Formula  System  Theory  Remark  Stable charge across the gap of Si [e]
interstitial O near the interface of SiO2 on Si(111)  9.0 Å into the Si from interface 2, bonded to 2 Si at charge 0  DFT-HSE06  one site in one model; shallow levels aren't counted  0.00